Computed values

Within G₀W₀@r²SCAN, before the exciton, Rb3ThF7 in Cm is found to have a calculated G₀W₀ quasiparticle gap (excitonic effects neglected) of 10.20 eV.
SrTeO$_{4}$ in Pbcn was studied in G₀W₀@r²SCAN, before the exciton, where its calculated G₀W₀ quasiparticle gap (excitonic effects neglected) equals 5.45 eV.
K2NaTlO3 in P21/c was studied in G₀W₀@r²SCAN, before the exciton, where its calculated G₀W₀ quasiparticle gap (excitonic effects neglected) equals 3.33 eV.
Within G₀W₀@r²SCAN, before the exciton, Rb$_{5}$TbO$_{4}$ in Pmmn (remark: 4f levels left out) is found to have a calculated G₀W₀ quasiparticle gap (excitonic effects neglected) of 3.78 eV.